H2CuSeO5 (space group P-1), neutral F interstitial, 36-atom cell / r2SCAN / calculated widest DOS gap near the Fermi level E_F: 1.476 eV / calculated occupied-unoccupied gap: 0.083 eV
TiPt3Se8 (space group P-3m1), neutral Se vacancy (site 2 of 4), 36-atom cell / GFN1-xTB (tight binding) (remark: doubtful: the average over energy may be far from the value at the Fermi level itself, and can even change the other way) / density of states within about 0.4 eV of the Fermi energy: 0.759 states/eV per atom
GeSc2Te4 (space group I-4m2, No. 119), (100)-oriented surface, 11.6 Å slab / PBEsol / ionisation energy: 4.84 eV
scandium gallium aluminum nitride (Sc2GaAl3N6) (space group P3m1, No. 156), point defect V_Sc^{0} (site 1 of 2), cell size N_atoms = 48 / LDA (remark: doubtful) / net μ_spin per cell: 0.000 μB / maximum site-projected spin moment: 0.000 μB
Zr2Ti2CrN5 (space group I4mm) / PET-OMat-S (machine-learned potential) (remark: not the ground state) / atomic volume: 10.7 Å^3/atom
Ga2AsSb (space group C2/m, No. 12) / PBEsol / atomic volume: 20.9 Å^3/atom
Nb6VPt (space group I4/mmm), neutral V vacancy, 32-atom cell / r2SCAN+SOC / density of states within about 0.4 eV of the Fermi energy: 0.920 states/eV per atom
GaSF (space group R3m, No. 160), two-dimensional structure, 4-layer / LDA / calculated VBM–CBM gap: 0.00 eV
lithium thallium manganese bromide (Li2TlMnBr6) (space group P-1, No. 2), (100)-oriented surface, 20.8 Å slab / PBEsol / net magnetization: 0.40 μB per atom
barium bismuth oxide (BaBi2O6) (space group Fddd, No. 70) / PBEsol / formation energy per atom: -1.41 eV/atom
magnesium mercury selenide (MgHgSe2) (space group Pna2_1, No. 33), point defect Li_Mg, substitution level 1/8 / PBEsol / calculated widest DOS gap near the Fermi level E_F: 0.832 eV / calculated occupied-unoccupied gap: 0.000 eV
Y4Ag2InGa (space group R-3m), (11-20) surface, 7.7 Å film / PBEsol / E_surf: 1.11 J m-2
Ta2NbSi2 (space group P4/mbm), (100) surface, 10.0 Å film / MS-B86bl / density of states within about 0.2 eV of the Fermi energy: 0.613 states/eV per atom
cobalt nickel silicide (Co2NiSi3), (11-20)-oriented slab, t_film ≈ 8 Å, surface ∥ parent {110}_cubic, outermost Co → Pd / PBEsol / mean nearest-neighbour (NN) spacing: 2.342 Å / thickness between the outermost atoms: 6.737 Å / substituent–host nearest-neighbor distance in the film: 2.379 Å
Ir2Co intermetallic (space group C2/m, No. 12), point defect Mn_Co, Mn doping level: 25% / r2SCAN-L / density of states within about 0.4 eV of the Fermi energy: 1.128 states/eV per atom / DOS spin polarization near E_F: 5.77 % / net μ_spin per cell: 7.6 μB / maximum site-projected spin moment: 2.749 μB
KNaSmTaO5 (space group P4/nmm, No. 129), (100)-oriented surface, 5.7 Å slab / HSE12 / ionisation energy: 6.34 eV
ScNb2Rh9 intermetallic (space group P4/mmm, No. 123), point defect Nb_Sc^{0}, cell size N_atoms = 48 / r2SCAN+SOC / density of states within about 0.4 eV of the Fermi energy: 0.692 states/eV per atom
La3Rh2In3 intermetallic (space group P-62m, No. 189) / r2SCAN / elastic stiffness constant C33: 89.49 GPa / elastic stiffness constant C44: 34.24 GPa / Hill-averaged Poisson ratio: 0.344 / polycrystalline longitudinal sound velocity: 3.640 km s⁻¹ / v_t (polycrystal): 1.774 km s⁻¹ / Debye temperature from elastic constants: 201.2 K
B11 TiAu (space group P4/nmm), Re substituting for Au, 1 in 16 / HSE06 / energy of substitution: 1.64 eV
Mg2IrSi2 (space group P4/mbm), neutral Ir vacancy, 40-atom cell, from the pure elements / OFR2 (remark: doubtful: it includes the strain energy of another functional's geometry) / E_f: 3.95 eV
strontium copper manganese telluride (SrCuMnTe3) (space group P2_1/m, No. 11) / r2SCAN / cell parameter a: 8.813 Å / b-axis lattice constant: 4.195 Å / c-axis length: 9.399 Å / density: 5.803 g/cm^3 / mean nearest-neighbour (NN) spacing: 2.810 Å / conventional unit cell angle β: 104.1 degrees
IrCo3Ag3Cu intermetallic (space group P-4m2, No. 115), point defect Ir_Cu^{0}, 32-atom supercell, elemental reference states / PBEsol / E_f: 0.19 eV
cadmium zinc telluride (CdZn2Te3) (space group C222_1, No. 20) / revPBE0 / calculated widest DOS gap near the Fermi level E_F: 2.737 eV / calculated occupied-unoccupied gap: 2.737 eV
TiNb2Ru3 (space group P4/mmm) / OFR2 / calculated VBM–CBM gap: 0.00 eV